Calculated properties

H-covered (0001) surface of InN, reaction NH2(g) + H* → NH3(g) (abstraction by a radical) at a surface In atom, H on 3 of every 4 surface atoms, 1.30 nm² slab cell
functional: rev-vdW-DF2//r2SCAN+rVV10
remark: not checked against measurements; its electronic state is in doubt
E(separated products) − E(separated reactants): -2.53 eV
pre-desorption reaction energy, from separated reactants to adsorbed products: -3.85 eV
desorption energy of the gaseous product: 1.32 eV

ligand-elimination step Rh(CH2CHCH2)* + O* → Rh* + CH2CH(CH2)O* on Rh(100)
functional: optB88-vdW//rev-vdW-DF2
remark: this method puts whole depositions too far uphill
reaction energy relative to isolated adsorbed species, without coadsorbate interactions: 0.51 eV

amorphous SiOₓ with x = 1.75 (modelled as Si40O70), reaction Si-Si + NH3 → Si-NH2 + H-Si of one molecule with one Si-Si bond, at one 2.31 Å bond picked as typical, with the attacked Si bonded to 3 O and 1 Si, and the leaving Si to 3 O and 1 Si at angles of 104°, 112° and 113° to the bond
functional: r2SCAN on r2SCAN+rVV10 geometries
remark: the same calculation in r2SCAN+rVV10 missed its lab check on reaction energies; the glass is a bond-switching model
product-state energy with the free molecule plus empty glass as the zero of energy (negative = more stable): 0.69 eV

the reaction cyclo[C(O)CCH2CHCCCH2CH2]* + O* → cyclo[C(O)CCHCHCCCH2CH2]* + OH* on Ir(100)
functional: optB88-vdW//rev-vdW-DF2
remark: not checked against measurements
reaction energy relative to isolated adsorbed species, without coadsorbate interactions: -0.08 eV

the reaction AlH(CH3)2* → Al(CH3)2* + H* on Al/Sc-terminated Al3Sc(111) precovered with 2.5 Me-amd per nm², 2.03 nm² cell, Me-amd: N,N'-dimethylacetamidinate
functional: RPBE//rev-vdW-DF2
remark: this method puts whole depositions too far uphill
reaction energy relative to isolated adsorbed species, without coadsorbate interactions: -0.26 eV

6-fold site of α-AlF3(01-12), ligand transfer F* + TiCl4 → Cl* + TiFCl3, which hands Cl to a top Al atom (originally bonded to 6 F; already with 1 Cl in place of as many F), surface unit cell of 1.92 nm²
functional: ωB97M-V//r2SCAN+rVV10
remark: not checked against measurements; the ligand ends on another atom
energy of reaction between the separated reactants and the separated products: 0.07 eV

(100) surface of LiF, ligand transfer F* + HI → I* + HF, which hands I to a top Li atom (originally bonded to 5 F), surface unit cell of 1.18 nm²
functional: HSE06-D3(BJ)//r2SCAN+rVV10
remark: not checked against measurements; the ligand ends on another atom
energy of reaction between the separated reactants and the separated products: 0.12 eV

reaction Al(hfac)(CH3)2* → Al(hfac)(CH3)* + CH3* on Al/Cu-terminated η2-CuAl(001) (axes b < c < a), hfac: hexafluoroacetylacetonate
functional: r2SCAN+rVV10//rev-vdW-DF2
remark: this method puts whole depositions too far uphill
reaction energy relative to isolated adsorbed species, without coadsorbate interactions: -0.55 eV

Si(CH3)3* → Si(CH3)2* + CH3* on the Al/Cu-terminated θ-CuAl2(101) surface
functional: optB88-vdW//rev-vdW-DF2
remark: not checked against measurements
reaction energy relative to isolated adsorbed species, without coadsorbate interactions: 0.27 eV

vitreous As2Se3, reaction Se-Se + HCl → Se-Cl + H-Se of one molecule with one Se-Se bond, single bond picked as typical, 2.33 Å, attacked Se with Se/As neighbour counts 1/1, leaving Se with Se/As counts 1/1, angle 108° to the bond
functional: PBE0-D3(BJ) on r2SCAN+rVV10 geometries
remark: the same calculation in r2SCAN+rVV10 missed its lab check on reaction energies; a learned potential made the glass; includes a settling of the glass itself
product-state energy with the free molecule plus empty glass as the zero of energy (negative = more stable): 0.19 eV

surface reaction NH3(ads) + F(ads) → NH2(ads) + HF(ads) on Ru(0001) bearing 11.8 preadsorbed F per nm², 1.02 nm² surface supercell
functional: RPBE//rev-vdW-DF2
remark: not checked against measurements; an adsorbed state may be short-lived
reaction energy relative to isolated adsorbed species, without coadsorbate interactions: 0.78 eV

elementary step SiFI2* → SiI2* + F* on the Si-terminated (210) surface of HfSi (cell with b < c < a)
functional: r2SCAN+rVV10//rev-vdW-DF2
remark: not checked against measurements
reaction energy relative to isolated adsorbed species, without coadsorbate interactions: -0.14 eV

*CHCHNH2 → *CHCHNH + *H on the Co/Si-terminated CoSi2(110) facet
functional: rev-vdW-DF2
remark: not checked against measurements
reaction energy relative to isolated adsorbed species, without coadsorbate interactions: -0.48 eV

NH2- and H-covered (10-10) face of GaN (one NH2 on each topmost gallium, one H on each topmost nitrogen), etch step *Ga + *NH2 + HF(g) + HF(g) → *Ga-F + HF(g) + NH3(g) (HF turning NH2 into NH3, with a second HF as the proton's relay), 0.99 nm² supercell
functional: HSE06-D3(BJ)//r2SCAN+rVV10
remark: not checked against measurements
net energy change from isolated reactants to isolated products: -0.84 eV
energy change on forming the adsorbed products from the separated reactants: -1.75 eV
energy cost of releasing both volatile products from the surface into the gas phase: 0.91 eV

reaction Ni(CH2CHCH2)(Cp)* + H* → Ni(CH2CHCH2)* + CpH* on Al-terminated Ni2Al3(10-11)
functional: rev-vdW-DF2
remark: this method puts whole depositions too far uphill
reaction energy relative to isolated adsorbed species, without coadsorbate interactions: -2.73 eV

fivefold site on the (100) surface of ScF3, ligand transfer F* + Zn(CH3)2 → CH3* + ZnF(CH3), which hands CH3 to a top Sc atom (originally bonded to 5 F), surface unit cell of 1.62 nm²
functional: r2SCAN+rVV10
remark: not checked against measurements; the product has a lower form
energy of reaction between the separated reactants and the separated products: 2.12 eV

reaction H2* → 2 H* on Cl-precovered (6.9 nm⁻²), Al/Rh-terminated RhAl(110), 1.01 nm² surface supercell
functional: RPBE//rev-vdW-DF2
remark: not checked against measurements
reaction energy relative to isolated adsorbed species, without coadsorbate interactions: -0.22 eV

fluorinated wurtzite ZnO(10-10) with 11.9 F/nm², ligand transfer F* + B(NMe2)3 → NMe2* + BF(NMe2)2, which hands NMe2 to a top Zn atom (originally bonded to 4 F and 1 O), surface unit cell of 1.34 nm²
functional: rev-vdW-DF2//r2SCAN+rVV10
remark: not checked against measurements; other bonds change too; the product has a lower form; the surface is metastable, as it has a lower form
energy of reaction between the separated reactants and the separated products: 0.13 eV
product desorption energy: 0.99 eV

reaction Zr(CH3O)(MeCp)(CH3)* → Zr(CH3O)(MeCp)* + CH3* on Al-terminated D023-ZrAl3(110)
functional: optB88-vdW//rev-vdW-DF2
remark: this method puts whole depositions too far uphill
reaction energy relative to isolated adsorbed species, without coadsorbate interactions: -0.29 eV

CHC* → C2* + H* on the Al-terminated NiAl(100) surface
functional: optB88-vdW//rev-vdW-DF2
remark: not checked against measurements
reaction energy relative to isolated adsorbed species, without coadsorbate interactions: 0.12 eV

dissociation of adsorbed N2O into adsorbed NO and N on Pt(111)
functional: RPBE//rev-vdW-DF2
remark: not checked against measurements
reaction energy relative to isolated adsorbed species, without coadsorbate interactions: -0.47 eV

Si0.5Ge0.5(100)-(2×1), with one H on each dimer atom, etch step (*Si)GeF3 + HF(g) → *SiH + GeF4(g) (HF breaking the last Ge-Si back bond; once the site has reacted with 2 HF), at the Ge that starts bonded to F at 1.73, F at 1.75, F at 1.75 and Si at 2.39 Å, whose 2.39 Å bond breaks, 1.22 nm² cell
functional: r2SCAN+rVV10
remark: not checked against measurements; may include the relief of strain in an etched pit; one random arrangement of the alloy
net energy change from isolated reactants to isolated products: 0.25 eV
energy change on forming the adsorbed products from the separated reactants: -0.11 eV
desorption energy of the gas-phase product: 0.36 eV

ZrO2(001) (monoclinic phase), hydroxylated with 7.5 bridging OH/nm², etch step *Zr + *OH + HF(g) + NH3(g) → *Zr-F + H2O(g) + NH3(g) (HF turning OH into H2O, with NH3 as the proton's relay), 1.07 nm² supercell
functional: RPBE//r2SCAN+rVV10
remark: not checked against measurements; the product is barely a minimum
energy change on forming the adsorbed products from the separated reactants: -0.71 eV

reaction Mo(PF3)6* → Mo(PF3)5* + PF3* on Mo/Si-terminated tetragonal MoSi2(110)
functional: rev-vdW-DF2
remark: this method puts whole depositions too far uphill
reaction energy relative to isolated adsorbed species, without coadsorbate interactions: -1.54 eV

amorphous Si2N2O with 1.7 NH2, 3.4 OH and 3.4 NH per nm², etch step (*NH)2(*O)SiF + HCl(g) → (*NH)2SiClF + *OH (HCl breaking the Si-O back bond), at the Si that starts bonded to F at 1.59, O at 1.64, N at 1.69 and N at 1.71 Å, whose 1.64 Å bond breaks, 1.18 nm² cell
functional: r2SCAN+rVV10
remark: not checked against measurements; its edge-sharing tetrahedra may be unusually reactive; one patch of a glass that a learned potential made; one site of one small amorphous model; the surface is metastable, as it has a lower form
energy of the product state with respect to the non-interacting reactants: -0.19 eV

dissociation of adsorbed CH3OH into adsorbed CH3O and H on I-precovered Mo(321) (6.3 I atoms per nm²), 1.11 nm² surface supercell
functional: rev-vdW-DF2
remark: not checked against measurements
reaction energy relative to isolated adsorbed species, without coadsorbate interactions: -1.24 eV

reaction I2* → 2 I* on Si-terminated MnP-type RhSi(011) (axes b < a < c) precovered with 8.8 Cl per nm², 1.58 nm² surface supercell
functional: r2SCAN+rVV10//rev-vdW-DF2
remark: not checked against measurements
reaction energy relative to isolated adsorbed species, without coadsorbate interactions: -1.46 eV

H-terminated Ge(111) with one H per top-layer Ge atom, etch step (*Ge)SiCl3 + Cl(g) → *Ge• + SiCl4(g) (Cl• breaking the last Si-Ge back bond, from the Si side), surface unit cell of 1.25 nm²
functional: RPBE//r2SCAN+rVV10
remark: not checked against measurements; its electronic state is in doubt; without the halogen atom's spin-orbit coupling
energy of reaction between the separated reactants and the separated products: -2.57 eV
energy of the adsorbed product state with respect to the separated reactants: -2.40 eV

decomposition of adsorbed SiH2(CH3)2 to adsorbed SiH2CH3 and adsorbed CH3 on the W(110) surface
functional: RPBE//rev-vdW-DF2
remark: not checked against measurements
reaction energy relative to isolated adsorbed species, without coadsorbate interactions: -0.55 eV

reaction MoH2(Cp)* → MoH(Cp)* + H* on Si-terminated Mo5Si3(110)
functional: rev-vdW-DF2
remark: this method puts whole depositions too far uphill
reaction energy relative to isolated adsorbed species, without coadsorbate interactions: -0.32 eV

anatase TiO2(001) with a terminal hydroxyl coverage of 4.7 OH/nm², reaction O-H* + MgCp2 → O-Mg(C5H5)* + CpH (first ligand exchange), surface cell area 1.28 nm²
functional: r2SCAN+rVV10
remark: not checked against measurements
E(separated products) − E(separated reactants): -0.61 eV
energy change from the separated reactants to the separated products, at the energetically preferred site found: -1.18 eV
pre-desorption reaction energy, from separated reactants to adsorbed products: -1.09 eV
desorption energy of the gaseous product: 0.48 eV

O-covered Re(0001) (1.0 O atoms per nm² on the terrace), etch step *Re + *O → ReO(g) (the Re is an adatom, and takes O from the terrace), surface unit cell of 1.05 nm²
functional: r2SCAN+rVV10
remark: not checked against measurements; the open-shell product is less sure
ΔE to the separated products: 7.31 eV
product desorption energy: 6.11 eV
desorption energy of the gas-phase product from its most stable adsorbed configuration found: 6.34 eV